Compound, Space group, Functional, Remark, Result
cubic Co2ZrMg, Fm-3m, PBEsol, -, elastic constant C44 79.25 GPa; Poisson's ratio from the Hill-averaged bulk and shear moduli 0.287; v_L (polycrystal) 5.931 km/s; polycrystalline transverse sound velocity 3.242 km/s; θ_D from the mean sound velocity 445.4 K
ScInPbI6, P312, SevenNet-l3i5 (machine-learned potential), -, elastic constant C44 4.04 GPa; Poisson's ratio from the Hill-averaged bulk and shear moduli 0.304; v_L (polycrystal) 1.730 km/s; polycrystalline transverse sound velocity 0.918 km/s; θ_D from the mean sound velocity 84.61 K
tetragonal NbRb2SeCl5, I4mm, PET-MAD-S 1.6 (machine-learned potential), -, elastic constant C44 10.09 GPa; Poisson's ratio from the Hill-averaged bulk and shear moduli 0.278; v_L (polycrystal) 2.765 km/s; polycrystalline transverse sound velocity 1.533 km/s; θ_D from the mean sound velocity 165.2 K
tetragonal CdMgLi2Sb2, P-4m2, MACE-MPA-0+D3(BJ) (machine-learned potential), -, elastic constant C44 26.08 GPa; Poisson's ratio from the Hill-averaged bulk and shear moduli 0.319; v_L (polycrystal) 3.929 km/s; polycrystalline transverse sound velocity 2.026 km/s; θ_D from the mean sound velocity 236.5 K
Fe4IrCoGe2, P-4m2, MACE-MPA-0 (machine-learned potential), -, elastic constant C44 110.0 GPa; Poisson's ratio from the Hill-averaged bulk and shear moduli 0.348; v_L (polycrystal) 5.367 km/s; polycrystalline transverse sound velocity 2.592 km/s; θ_D from the mean sound velocity 373.5 K
tetragonal Pt5Co3, P4/mmm, PET-OMat-S (machine-learned potential), -, elastic constant C44 101.4 GPa; Poisson's ratio from the Hill-averaged bulk and shear moduli 0.292; v_L (polycrystal) 4.242 km/s; polycrystalline transverse sound velocity 2.297 km/s; θ_D from the mean sound velocity 316.7 K
tetragonal GaNiSe2, P-4m2, PET-OMat-S (machine-learned potential), -, elastic constant C44 30.12 GPa; Poisson's ratio from the Hill-averaged bulk and shear moduli 0.352; v_L (polycrystal) 4.027 km/s; polycrystalline transverse sound velocity 1.922 km/s; θ_D from the mean sound velocity 230.7 K
rhombohedral NiMnS2, R-3m, PET-OMat-S (machine-learned potential), -, elastic constant C44 6.31 GPa; Poisson's ratio from the Hill-averaged bulk and shear moduli 0.376
trigonal KCsTeSe, P3m1, PET-OMat-S (machine-learned potential), -, elastic constant C44 6.61 GPa; Poisson's ratio from the Hill-averaged bulk and shear moduli 0.284; v_L (polycrystal) 2.374 km/s; polycrystalline transverse sound velocity 1.304 km/s; θ_D from the mean sound velocity 120.8 K
trigonal Ga2PdPt3Y2, P3m1, MACE-MPA-0 (machine-learned potential), -, elastic constant C44 47.47 GPa; Poisson's ratio from the Hill-averaged bulk and shear moduli 0.324; v_L (polycrystal) 4.031 km/s; polycrystalline transverse sound velocity 2.057 km/s; θ_D from the mean sound velocity 256.4 K
trigonal Cr2SbTe6, P-31m, SevenNet-l3i5 (machine-learned potential), doubtful: it relaxed to a cell whose proportions differ from the given one's by over 8%, elastic constant C44 3.32 GPa; Poisson's ratio from the Hill-averaged bulk and shear moduli 0.342; v_L (polycrystal) 1.955 km/s; polycrystalline transverse sound velocity 0.959 km/s; θ_D from the mean sound velocity 104.4 K
trigonal NiIrRu4, P3m1, PET-OMat-S (machine-learned potential), -, elastic constant C44 116.9 GPa; Poisson's ratio from the Hill-averaged bulk and shear moduli 0.282; v_L (polycrystal) 5.935 km/s; polycrystalline transverse sound velocity 3.270 km/s; θ_D from the mean sound velocity 455.6 K